{"compound": "cubic carbon (C)", "space_group": "Fd-3m, no. 227", "system": "Tc substitutional (Tc_C), most favourable atomic arrangement for each defect charge", "method": "DFT (r2SCAN)", "principal value of the isotropic elastic dipole tensor, P, for q = +1 and EF = E_VBM (positive = expansive) [eV]": 38.2}